- BaSr3TiCoO8 (Amm2): PBEsol ΔH_f -2.66 eV atom⁻¹
- Hf3Ir2PdZnIn2 (Amm2): WC (remark: doubtful: it includes the strain energy of another functional's geometry) ΔH_f -0.67 eV atom⁻¹
- CaCu4Zn2 (I4/mmm): r2SCAN ΔH_f -0.13 eV atom⁻¹
- Heusler GdPd2In: PET-OMat-S (machine-learned potential) ΔH_f -0.78 eV atom⁻¹
- CoNiAgAl3 (I4/mmm): r2SCAN ΔH_f -0.39 eV atom⁻¹
- KCdFBr2 (P2_1/m): r2SCAN ΔH_f -1.93 eV atom⁻¹
- SrLaSi3 (Cmcm): r2SCAN+SOC (remark: doubtful: it includes the strain energy of another functional's geometry) ΔH_f -0.62 eV atom⁻¹
- La2Y2Hf3 (Amm2): r2SCAN+SOC (remark: doubtful: it includes the strain energy of another functional's geometry) ΔH_f 0.18 eV atom⁻¹
- TiCo2NiSi2 (P21/m): MACE-MPA-0 (machine-learned potential) ΔH_f -0.66 eV atom⁻¹
- ordered KCaAs0.75P0.25 (I4mm): MS0 (remark: doubtful: it includes the strain energy of another functional's geometry) ΔH_f -0.90 eV atom⁻¹
- YLuO3 (Pnma): r2SCAN (remark: doubtful: it includes the strain energy of another functional's geometry) ΔH_f -3.84 eV atom⁻¹
- Au5Al (P-62m): MACE-MPA-0 (machine-learned potential) ΔH_f -0.14 eV atom⁻¹
- Na2LiRhH6 (Fm-3m): LDA (remark: doubtful: it includes the strain energy of another functional's geometry) ΔH_f -0.49 eV atom⁻¹
- PtNb2Te6 (C2/m): r2SCAN (remark: doubtful: it includes the strain energy of another functional's geometry) ΔH_f -0.47 eV atom⁻¹
- Sc2TiO5 (Cmcm): MACE-MPA-0 (machine-learned potential) ΔH_f -3.53 eV atom⁻¹
- Sc6Se5 (C2/m): r2SCAN ΔH_f -1.62 eV atom⁻¹